Simulation summary

| crystal | symmetry | system | method | remark | defect formation energy [eV] |
|---|---|---|---|---|---|
| Hg2STe | P63mc | neutral S interstitial, 32-atom cell, from the pure elements | PET-OMat-S (machine-learned potential) | - | 1.67 |
| Ba₃AlNbO₇ | I4mm, #107 | Liᵢ×, 24-atom host supercell, chemical potentials taken from the elemental phases | PBEsol | - | 0.58 |
| In₃Al₃AsSb₅ | Pmm2, #25 | Sb(In)× (site 3 of 3), 24-atom host supercell, chemical potentials taken from the elemental phases | PBEsol | - | 1.49 |
| rock-salt ZnO | Fm-3m | neutral Zn vacancy, 32-atom cell, O-rich | PBE | - | 1.06 |
| antimony selenide iodide (SbSeI) | P2₁/c, #14 | I(Se)×, 36-atom host supercell, chemical potentials taken from the elemental phases | PBE+D3(BJ) | - | 0.75 |
| RbLaS2 | R-3m | neutral Rb vacancy, under -2% of biaxial strain in the (0001) plane, 28-atom cell, from the pure elements | PBE+D4 | doubtful: it includes the strain energy of another functional's geometry | 3.57 |
| YScSi₂O₇ | C2, #5 | v(Si)×, 33-atom host supercell, chemical potentials taken from the elemental phases | MACE-MPA-0 (machine-learned potential) | - | 12.34 |
| TaMoS₂Se₂ | P6̄m2, #187 | Cuᵢ×, 24-atom host supercell, chemical potentials taken from the elemental phases | PBE+D3(BJ) | - | 0.06 |